Calculated properties

crystal; space group; method; incompressibility [GPa]
ordered Mg0.4Zn0.6; R-3m, #166; DFT (PBEsol); 54
Sn3STe3Se2; P1; DFT (LDA); 38
ordered Ta0.5Nb2.5Si2; P4/m, #83; PET-OMat-S (machine-learned potential); 192
HfNb3CN3; Pm-3m; DFT (r2SCAN); 313
Ga2Al2BP5; R3m; GFN1-xTB (tight binding); 81
Li5CdCu4; Cmmm, #65; hybrid DFT (HSE06); 35
ZrTiZnN; P2/m, #10; PET-OMat-S (machine-learned potential); 118
Zn7Se4S2Te; Cm; Stillinger-Weber (force field); 78
GaSnO2; R-3m, #166; DFT (PBEsol); 139
ordered Zr3Ga0.5Al0.5; P-6m2, #187; DFT (PBEsol); 107
Ti2PtCuAl4; Amm2, #38; DFT (PBEsol); 134
full-Heusler TiRu2Si; -; DFT (r2SCAN); 267
YFe2Ga2C; P4/mmm, #123; DFT (LDA); 185
Sc3Pd2Ag; P4/mmm, #123; DFT (PBEsol); 111
ordered Hg0.2Zn0.8S0.4Te0.6; R3m, #160; MACE-MPA-0 (machine-learned potential); 42
TaV3Sn4; Amm2, #38; PET-OMat-S (machine-learned potential); 91
Sr2Sc; R-3m, #166; PET-MAD-S 1.6 (machine-learned potential); 17
LiZrPtGa; F-43m, #216; DFT (PBEsol); 143
AgCuZnSiTe4; I-4, #82; DFT (PBEsol); 55
ordered In0.25Al0.75P0.75Sb0.25; R3m, #160; DFT (PBEsol); 71
MoNi2Cu; P4/mmm, #123; PET-OMat-S (machine-learned potential); 188
ZrRhPdAg; Pmmm, #47; PET-OMat-S (machine-learned potential); 161
Ti6Al3CN2; C2/m, #12; PET-OMAD-S (machine-learned potential); 131
ordered Hg0.25Zn0.75Se0.75Te0.25; P3m1, #156; PET-MAD-S 1.6 (machine-learned potential); 52